{"compound": "Sr2HfReO6", "space_group": "P21/c, no. 14", "method": "DFT-r2SCAN", "volume per atom [Å3/atom]": 13.1}
{"compound": "RbBe3FeF9", "space_group": "P-6, no. 174", "method": "DFT-r2SCAN", "volume per atom [Å3/atom]": 13.8}
{"compound": "Eu7O5(OH)4", "space_group": "R-3m, no. 166", "method": "DFT-PBE", "volume per atom [Å3/atom]": 14.4}
{"compound": "Ca2ZrTiO6", "space_group": "R3", "method": "r2SCANh", "volume per atom [Å3/atom]": 12.8}